HgZnSe₂ [P3m1] was studied in DFT (PBE), where its bulk modulus equals 48 GPa. Within PET-OMat-S (machine-learned potential), InGaAl2Sb4 [I-42m] is found to have a bulk modulus of 45 GPa. Al₃GaP₄ [Pm] was studied in GFN1-xTB (tight binding), where its bulk modulus equals 63 GPa. Within MACE-MPA-0 (machine-learned potential), Al₃GaAs₄ [P4̄3m] is found to have a bulk modulus of 79 GPa. CdZn₅Se₅Te [Cm] was studied in PET-OMat-S+D3(BJ) (machine-learned potential), where its bulk modulus equals 57 GPa. Ag₂CuSn [Pmm2] was studied in MACE-MPA-0 (machine-learned potential), where its bulk modulus equals 73 GPa. Within PET-OMat-S (machine-learned potential), Mg5Cd2Se7 [Immm] is found to have a bulk modulus of 61 GPa. zinc blende BN was studied in PET-OMAD-S (machine-learned potential), where its bulk modulus equals 364 GPa. As measured, it has a bulk modulus of 369 GPa (cubic). Pt₆CoNiSi₈ [Cm] was studied in PET-OMat-S (machine-learned potential), where its bulk modulus equals 175 GPa. Hf₂Ta₂VC₅ [R3m] was studied in MACE-MPA-0 (machine-learned potential), where its bulk modulus equals 319 GPa. Fe₂MoNi₂ [C2/m] was studied in EAM (force field), where its bulk modulus equals 151 GPa. Within DFT (PBE), Zr₄O₄TeS₃ [R3] is found to have a bulk modulus of 119 GPa. In3Ga2P3As2 [Imm2] was studied in PET-OMAD-S (machine-learned potential), where its bulk modulus equals 64 GPa. Mg₄CdS₅ [I4̄m2] was studied in DFT (PBEsol), where its bulk modulus equals 59 GPa. ScGaGeSiO₇ [P1] was studied in r2SCAN meta-GGA, where its bulk modulus equals 157 GPa. Ga₆P₅N [P31m] was studied in r2SCAN meta-GGA, where its bulk modulus equals 98 GPa. Within PET-OMat-S (machine-learned potential), Mg4Cd2P2ICl5 [I4/mmm] is found to have a bulk modulus of 48 GPa. Within DFT (PBEsol), YSc2InN4 [I-4m2] is found to have a bulk modulus of 188 GPa. Y₂STe₂ [Amm2] was studied in DFT-LDA, where its bulk modulus equals 55 GPa. Within PBE+D3(BJ), CaH₄CdO₄ [P2/m] is found to have a bulk modulus of 44 GPa. Al₃In₃SbAs₄P [Cm] was studied in DFT (PBEsol), where its bulk modulus equals 62 GPa. Within DFT (PBEsol), Pb₄Te₃S [Pm3̄m] is found to have a bulk modulus of 48 GPa. Within PET-OMAD-S (machine-learned potential), SnGe3S6Se2 [R-3m] is found to have a bulk modulus of 48 GPa. Within MACE-MPA-0 (machine-learned potential), Ba₂SnO₄ [Pbam] is found to have a bulk modulus of 79 GPa. W₃MoB₈ [P3m1] was studied in PET-MAD-S 1.6 (machine-learned potential), where its bulk modulus equals 265 GPa. Within DFT-LDA, CdSn₂Cl₆ [P3̄1m] is found to have a bulk modulus of 50 GPa. Within DFT (PBE), Zr₄Co₄Bi₃Sb [P4̄3m] is found to have a bulk modulus of 124 GPa. Within DFT-LDA, Sn₃PbSe₂Te₂ [I4/mmm] is found to have a bulk modulus of 52 GPa. sphalerite-type CdTe was studied in DFT-LDA, where its bulk modulus equals 46 GPa. In experiments on it, the bulk modulus is 42.4 GPa (zincblende). Within DFT (PBEsol), CsRbAg₄I₆ [Amm2] is found to have a bulk modulus of 12 GPa. Within SevenNet-0 (machine-learned potential), tavorite FeSO₄F [C2/c] (remark: not the ground state) is found to have a bulk modulus of 42 GPa. Al4B2P5N [P1] was studied in PET-MAD-S 1.6 (machine-learned potential), where its bulk modulus equals 110 GPa.